DFT results

GGA-PBEsol predicts that the Al vacancy on Al-terminated L10 TiAl(001) (ideal bulk truncation, energetically most favorable termination) (remark: the same calculation in r2SCAN missed its lab check on pure metals' adatoms) has a migration barrier of 0.55 eV and a Q (E_f + E_m) for the stoichiometric crystal at 300 °C of 1.32 eV. PBEsol on r2SCAN geometries predicts that vacancy-assisted lithium migration in TiN in Fm-3m (on the Ti sublattice, in a pair with one Ti vacancy) (remark: not checked against measurements; activation energies built on it missed their lab check) has an activation energy for migration in three dimensions of 3.45 eV and a highest saddle-point energy for solute jumps, relative to the most stable solute–vacancy pair of 1.76 eV. RPBE+D4 gives diffusion of the Si self-interstitial in bulk Pnma NiSi (remark: the same calculation in r2SCAN missed its lab check; the defect's lowest form includes an antisite, and might come apart) a migration energy of 1.06 eV. r²SCAN predicts that La_ad on Si-terminated LaSi2(101) (ThSi2 prototype) (non-reconstructed surface) (remark: this method missed its lab check on pure metals' adatoms; its lowest form is Si vacancy plus Si adatom plus La adatom; a lower path may exist; a lower form of the defect may exist; another, rearranged cut of this plane is lower; this ideal face wouldn't be stable in equilibrium) has a migration barrier parallel to [010] of 1.89 eV, an energy barrier for migration parallel to [010] from the lowest metastable minimum on the path of 1.05 eV, a TS energy along [010] relative to the unreconstructed defect of 0.99 eV, a migration barrier across [010] of 2.51 eV, an E_m across [010] (from the lowest metastable state on the path) of 1.58 eV and an E‡ for migration at right angles to [010], relative to the unreconstructed defect configuration of 1.60 eV. GGA-PBEsol gives Cu_i diffusion in baddeleyite-type HfO2 (path: the lowest for long-range travel, charge +2) (remark: not checked against measurements) a migration barrier of 3.02 eV. RPBE predicts that the vacancy left by removing one Al atom from the Al/Hf-terminated (111) surface of CrB-type HfAl (ideal bulk truncation, energetically most favorable termination) (remark: the same calculation in r2SCAN missed its lab check on pure metals' adatoms; the path runs obliquely to this direction) has a migration barrier parallel to [10-1] of 1.61 eV, an activation energy Q for [10-1] diffusion, formation plus migration, at exact stoichiometry and 300 °C of 2.46 eV, a migration barrier across [10-1] of 1.61 eV and a diffusion activation energy Q = E_f + E_m across [10-1], stoichiometric crystal at 300 °C of 2.46 eV. GGA-PBEsol gives the Mo adatom on Al/Mo-terminated A15 Mo3Al(100) (ideal bulk truncation, energetically most favorable termination) (remark: the same calculation in r2SCAN missed its lab check on pure metals' adatoms; a lower path may exist; this ideal face wouldn't be stable in equilibrium) an energy barrier to surface migration in the faster of two mutually perpendicular directions of 2.18 eV, an activation energy of diffusion, formation plus migration (along the faster of two perpendicular surface axes, stoichiometric crystal at 300 °C) of 2.91 eV, a slow-axis migration energy (slower of two orthogonal surface axes) of 2.35 eV and an activation energy of diffusion, formation plus migration (along the slower of two perpendicular surface axes, stoichiometric crystal at 300 °C) of 3.08 eV. r²SCAN predicts that Co_i diffusion in Nb2N in P-31m (remark: not checked against measurements; a lower path may be missing) has a barrier to migration parallel to the (001) plane of 1.36 eV, an upper bound on the 3D migration barrier of 2.17 eV and a formation energy of the highest transition state for Co migration, referenced to bulk Co of 4.87 eV. RPBE predicts that the Al adatom on the Al-terminated (101) surface of Os2Al3-type Ru2Al3 (ideal bulk truncation, energetically most favorable termination) (remark: the same calculation in r2SCAN missed its lab check on pure metals' adatoms; a lower path may exist; this ideal face wouldn't be stable in equilibrium; uses lower magnetic states in which it wasn't relaxed) has a migration barrier across [010] of 2.29 eV. HSE gives Na migration by the interstitial mechanism in alpha-quartz SiO2 in P3221 (path: the lowest for long-range travel along one line, charge +1) (remark: not checked against measurements) a migration barrier of 0.05 eV, a migration volume ΔV_m = ∂E_m/∂P of 1.0 Å3, a strain derivative of the migration barrier for biaxial strain in the (001) plane (tensile positive) of -3 meV/%, a lowest (signed) strain coefficient of the migration energy among orientations, under uniaxial tension along [100] of -25 meV/% and a max. dE_m/dε over orientations (uniaxial stress ∥ [100], tensile ε > 0) of 11 meV/%. HSE gives Ga_i diffusion in α-Al2O3 in R-3c (path: the lowest for long-range travel, charge +1) (remark: not checked against measurements) a migration barrier of 1.84 eV. RPBE predicts that the Al vacancy on Al-terminated θ-CuAl2(110) (lowest-energy displacement pattern found for the top atoms in the termination's own unit cell) (remark: the same calculation in r2SCAN missed its lab check on pure metals' adatoms; the path runs obliquely to this direction) has a migration barrier parallel to [1-11] of 0.57 eV, an activation energy Q for [1-11] diffusion, formation plus migration, at exact stoichiometry and 300 °C of 0.93 eV, a migration barrier across [1-11] of 0.57 eV and a diffusion activation energy Q = E_f + E_m across [1-11], stoichiometric crystal at 300 °C of 0.93 eV. r²SCAN gives Sn_i diffusion in Si2N2O in Cmc21 (path: the lowest for long-range travel along one line, charge +2) (remark: not checked against measurements) a migration barrier of 0.95 eV, a migration volume ΔV_m = ∂E_m/∂P of 2.3 Å3, a strain derivative of the migration barrier for biaxial strain in the (001) plane (tensile positive) of -33 meV/% and a strain coefficient of the migration energy under uniaxial tension along [100] of 22 meV/%. RPBE gives Ge migration by the vacancy mechanism in C54 TiSi2 in Fddd (path: the lowest for long-range travel along one line, on Si's site, paired with a vacancy of Si) (remark: not checked against measurements) a migration barrier of 0.72 eV. GGA-PBEsol predicts that diffusion of the Ga_La-Vac_La complex in hexagonal La2O3 in P-3m1 (path: the lowest for long-range travel within one plane, charge -3) (remark: not checked against measurements) has a migration barrier of 1.56 eV. GGA-PBEsol gives the Al adatom on Al-terminated D513 Cu2Al3(0001) (lowest-energy displacement pattern found for the top atoms in the termination's own unit cell) (remark: the same calculation in r2SCAN missed its lab check on pure metals' adatoms; this form of the face wouldn't be stable in equilibrium) a migration barrier of 0.80 eV. r²SCAN predicts that diffusion of the Si self-interstitial along the Σ11 (113)[1-10] symmetric tilt grain boundary in fluorite CoSi2 (remark: not checked against measurements; may depend on the cell's width) has an E_m along [1-10] of 1.36 eV and an E_m along [33-2] of 1.36 eV. GGA-PBEsol gives Cr_i diffusion in zinc-blende SiC (path: the lowest for long-range travel, charge +1) (remark: not checked against measurements) a migration barrier of 3.24 eV, a migration volume ΔV_m = ∂E_m/∂P of 4.0 Å3, a strain derivative of the migration barrier for biaxial strain in the (001) plane (tensile positive) of -72 meV/%, a lowest (signed) strain coefficient of the migration energy among orientations, under uniaxial tension along [110] of -90 meV/% and a max. dE_m/dε over orientations (uniaxial stress ∥ [110], tensile ε > 0) of 14 meV/%. PBEsol on r2SCAN geometries predicts that Ni migration by the vacancy mechanism in NiAl in Pm-3m (self-diffusion) (remark: not checked against measurements; an upper bound; activation energies built on it missed their lab check) has an activation energy for migration in three dimensions of 2.67 eV. r²SCAN predicts that Ru_i diffusion in TaC in Fm-3m (remark: not checked against measurements) has an activation energy for migration in three dimensions of 1.15 eV and a formation energy of the highest transition state for Ru migration, referenced to bulk Ru of 10.06 eV. RPBE gives the homoepitaxial Al adatom on fcc Al(110) (non-reconstructed surface) (remark: the same calculation in r2SCAN missed its lab check; this ideal face wouldn't be stable in equilibrium) a migration barrier parallel to [-110] of 0.40 eV and a migration barrier across [-110] of 0.51 eV. GGA-PBEsol gives F migration by the interstitial mechanism in HfZrO4 in Pc (an ordered alloy, path: the lowest for long-range travel along one line, charge -1) (remark: not checked against measurements) a migration barrier of 0.78 eV. PBEsol on r2SCAN geometries predicts that Ta migration by the vacancy mechanism in RuAl in Pm-3m (on Al's site, paired with a vacancy of Al) (remark: not checked against measurements; activation energies built on it missed their lab check) has an activation energy for migration in three dimensions of 4.00 eV and a highest saddle-point energy for solute jumps, relative to the most stable solute–vacancy pair of 4.00 eV. GGA-PBEsol predicts that the Ru adatom on hcp Ru(11-21) (in a larger cell of 140 sites, ideal cut) (remark: the same calculation in r2SCAN missed its lab check; this ideal face wouldn't be stable in equilibrium) has a migration barrier parallel to [1-10] of 1.13 eV and a migration barrier across [1-10] of 1.13 eV.